{"compound": "Ti5Ge2Si", "space_group": "No. 69", "system": "Bi-for-Si substitution, 1-in-4 replacement", "method": "DFT-LDA", "remark": "doubtful: it includes the strain energy of another functional's geometry", "substitutional energy [eV]": 0.98}
{"compound": "rock-salt HfC", "space_group": "No. 225", "system": "Pt-for-Hf substitution, 1-in-16 replacement", "method": "optB88-vdW", "remark": "doubtful: it includes the strain energy of another functional's geometry", "substitutional energy [eV]": 5.06}
{"compound": "Ga2S2Te", "space_group": "No. 109", "system": "Na-for-Ga substitution, 1-in-16 replacement", "method": "HSE06 hybrid DFT", "substitutional energy [eV]": 0.91}
{"compound": "WSnO5", "space_group": "No. 5", "system": "Al-for-Sn substitution, 1-in-4 replacement", "method": "HSE06 hybrid DFT", "remark": "doubtful: it includes the strain energy of another functional's geometry", "substitutional energy [eV]": -1.63}
{"compound": "Ga2Se5", "space_group": "No. 87", "system": "Sn-for-Ga substitution, 1-in-8 replacement", "method": "HSE06 hybrid DFT", "remark": "doubtful: it includes the strain energy of another functional's geometry", "substitutional energy [eV]": 1.68}
{"compound": "AuIrTi", "space_group": "No. 12", "system": "Ni-for-Ir substitution, 1-in-12 replacement", "method": "r2SCAN meta-GGA", "substitutional energy [eV]": 0.39}
{"compound": "MnSe", "space_group": "I-4m2", "system": "Cu substituting for Mn, 1 in 16", "method": "DFT (PBEsol)", "substitutional energy [eV]": 0.55}
{"compound": "WV6Ge", "space_group": "No. 200", "system": "Mn-for-W substitution, 1-in-4 replacement", "method": "PET-OMat-S (machine-learned potential)", "substitutional energy [eV]": -0.62}
{"compound": "NiMgP", "space_group": "No. 129", "system": "Ca-for-Mg substitution, 1-in-16 replacement", "method": "HSE06 hybrid DFT", "substitutional energy [eV]": -0.29}
{"compound": "NbW3CN3", "space_group": "P-6m2", "system": "Ta substituting for W, 1 in 9", "method": "vdW-DF3-opt1", "remark": "doubtful: it includes the strain energy of another functional's geometry", "substitutional energy [eV]": -1.78}
{"compound": "Ta3PbS6", "space_group": "P63/mcm", "system": "Nb substituting for Ta (site 1 of 2), 1 in 12", "method": "DFT (PBEsol)", "substitutional energy [eV]": -0.13}
{"compound": "NbK7As4", "space_group": "No. 31", "system": "Ca-for-K substitution (3-fold site), 1-in-14 replacement", "method": "PET-OMat-S (machine-learned potential)", "substitutional energy [eV]": -0.35}
{"compound": "anticotunnite Li2O", "system": "Ni-for-Li substitution (3-fold site), 1-in-32 replacement", "method": "r2SCAN meta-GGA", "substitutional energy [eV]": 3.60}
{"compound": "NiTa3", "space_group": "No. 223", "system": "Co-for-Ni substitution, 1-in-8 replacement", "method": "DFT-LDA", "remark": "doubtful: it includes the strain energy of another functional's geometry", "substitutional energy [eV]": -0.17}
{"compound": "MnTi6P2", "space_group": "No. 157", "system": "Hf-for-Ti substitution (12-fold site), 1-in-18 replacement", "method": "r2SCAN+rVV10+SOC", "remark": "doubtful: it includes the strain energy of another functional's geometry", "substitutional energy [eV]": 0.30}
{"compound": "CaSrBa2Te4", "space_group": "No. 10", "system": "Br-for-Te substitution (next to 3 Ba, 2 Ca and 1 Sr), 1-in-16 replacement", "method": "vdW-DF-C09", "remark": "doubtful: it includes the strain energy of another functional's geometry", "substitutional energy [eV]": -0.02}
{"compound": "Ag2Te2S", "space_group": "P-1", "system": "Bi substituting for Te (next to 3 Ag and 1 Te), 1 in 12", "method": "r2SCAN+D3(BJ)", "substitutional energy [eV]": 0.34}
{"compound": "Y6AuAg5", "space_group": "P2/m", "system": "Hg substituting for Au, 1 in 4", "method": "r2SCAN+rVV10", "substitutional energy [eV]": 0.60}
{"compound": "Mo2NbHf3N6", "space_group": "No. 146", "system": "W-for-Nb substitution, 1-in-4 replacement", "method": "r2SCAN+SOC", "substitutional energy [eV]": 1.66}
{"compound": "Sc2AsSb", "space_group": "No. 194", "system": "Sn-for-Sb substitution, 1-in-8 replacement", "method": "BEEF-vdW", "remark": "doubtful: it includes the strain energy of another functional's geometry", "substitutional energy [eV]": 1.12}
{"compound": "Li2Tl", "space_group": "Cmcm", "system": "In substituting for Tl, 1 in 12", "method": "AM05", "remark": "doubtful: it includes the strain energy of another functional's geometry", "substitutional energy [eV]": -0.13}
{"compound": "Bi2PtNiO8", "space_group": "No. 10", "system": "Sn-for-Bi substitution, 1-in-4 replacement", "method": "DFT (PBEsol)", "substitutional energy [eV]": -1.89}
{"compound": "ZrHf3N2", "space_group": "No. 164", "system": "W-for-Zr substitution, 1-in-6 replacement", "method": "r2SCAN meta-GGA", "substitutional energy [eV]": 1.71}
{"compound": "SnZrSe4", "space_group": "No. 31", "system": "Nb-for-Zr substitution, 1-in-4 replacement", "method": "HSE06+D3(BJ)", "substitutional energy [eV]": 1.84}
{"compound": "ZnIr2Zr", "space_group": "No. 225", "system": "Pd-for-Ir substitution, 1-in-16 replacement", "method": "r2SCAN meta-GGA", "substitutional energy [eV]": 0.20}
{"compound": "EuMg2Sb2", "space_group": "P-3m1", "system": "La substituting for Eu, 1 in 6", "method": "MACE-MPA-0 (machine-learned potential)", "substitutional energy [eV]": 0.01}
{"compound": "ZrHf3S2Se6", "space_group": "No. 156", "system": "Br-for-S substitution (site 1 of 2), 1-in-8 replacement", "method": "r2SCAN+rVV10", "substitutional energy [eV]": 0.49}
{"compound": "Mg3BN3", "space_group": "No. 123", "system": "Cd-for-B substitution, 1-in-4 replacement", "method": "DFT (PBEsol)", "substitutional energy [eV]": 4.33}
{"compound": "ZnCdTe2", "space_group": "No. 5", "system": "Al-for-Cd substitution (site 2 of 3), 1-in-9 replacement", "method": "HSE06 hybrid DFT", "remark": "doubtful", "substitutional energy [eV]": 1.29}
{"compound": "Si3CGe2", "space_group": "C2221", "system": "Sn substituting for C, 1 in 4", "method": "r2SCAN meta-GGA", "substitutional energy [eV]": 1.49}
{"compound": "ZrHfAsP", "space_group": "No. 186", "system": "Na-for-Zr substitution, 1-in-8 replacement", "method": "PET-OMAD-S (machine-learned potential)", "substitutional energy [eV]": 2.66}
{"compound": "AgPd4La2Si3", "space_group": "No. 115", "system": "Au-for-Pd substitution (site 2 of 3), 1-in-16 replacement", "method": "MS0", "remark": "doubtful: it includes the strain energy of another functional's geometry", "substitutional energy [eV]": 0.44}